First-principles data

CNNbTi (P1̄) was studied in GGA-PBEsol, where its density of states within about 0.4 eV of the Fermi level equals 0.346 states/eV per atom.
Within r²SCAN, Al₃NiRu₂ (Cmmm) (biaxially strained by +0.75% in the (001) plane) (remark: doubtful) is found to have a density of states within about 0.4 eV of the Fermi level of 0.285 states/eV per atom.
Within DFT-LDA, substitutional Ge on the Si site (Ge_Si) (next to 2 Hf, 6 Si, 1 Ti and 3 W) in HfSi₄TiW₂ (Pmm2) (25% Ge-doped) (remark: doubtful: the cells may differ in a second way, such as a distortion that only some of them made, so their differences needn't come from the stated change) is found to have a density of states within about 0.4 eV of the Fermi level of 0.495 states/eV per atom.
Within DFT-LDA, GeNi₈Si₃ (Pm) is found to have a density of states within about 0.4 eV of the Fermi level of 0.415 states/eV per atom.
VRu2Fe (Fm-3m) was studied in GGA-PBEsol, where its density of states within about 0.4 eV of the Fermi level equals 0.962 states/eV per atom, its spin polarisation near the Fermi level equals -17.64 % and its largest spin moment on one atom equals 2.886 μB.
Substitutional Zn on the Co site (Zn_Co) in Co₂Fe₅ (Fmmm) (12.5% Zn-doped) was studied in GGA-PBE, where its density of states within about 0.4 eV of the Fermi level equals 0.923 states/eV per atom, its spin polarisation near the Fermi level equals -18.25 %, its net spin moment of the cell equals 60.39 μB and its largest spin moment on one atom equals 2.612 μB.
Neutral Hf on the Zr site (Hf_Zr) (next to 3 C and 3 N) in CHfN₂Zr₂ (P3m1) (supercell size: 24 atoms) was studied in r²SCAN, where its density of states within about 0.4 eV of the Fermi level equals 0.285 states/eV per atom.
Within r²SCAN, substitutional Sb on the Sn site (Sb_Sn) in GeSn (R3̄m) (1-in-14 replacement) is found to have a density of states within about 0.4 eV of the Fermi level of 0.165 states/eV per atom.
Substitutional P on the As site (P_As) (site 1 of 2) in Al₄As₂NSb (Pmm2) (1-in-8 replacement) was studied in GGA-PBEsol, where its density of states within about 0.4 eV of the Fermi level equals 0.102 states/eV per atom.
Within LAK, substitutional Hg on the Cd site (Hg_Cd) in B32 CdLi (12.5% Hg-doped) is found to have a density of states within about 0.4 eV of the Fermi level of 0.304 states/eV per atom.
Within GGA-PBE, a neutral Nb vacancy (V_Nb) in CNNbTa (P3m1) (supercell size: 36 atoms) is found to have a density of states within about 0.4 eV of the Fermi level of 0.477 states/eV per atom.
A neutral Au vacancy in Au (Im-3m) (32-atom cell) was studied in r2SCAN+D4, where its density of states within about 0.4 eV of the Fermi level equals 0.268 states/eV per atom.